Crystal	Symmetry	Method	Result
AgPtCl6	C2/c	r²SCAN+rVV10	magnetic moment 0.0 Bohr magnetons per atom
Nb2Ti4C3S3	C2/c	r2SCAN	elastic stiffness C11 355 GPa; elastic stiffness C12 98.7 GPa; elastic stiffness C13 116 GPa; elastic stiffness C22 354 GPa; elastic stiffness C23 117 GPa; elastic stiffness C33 366 GPa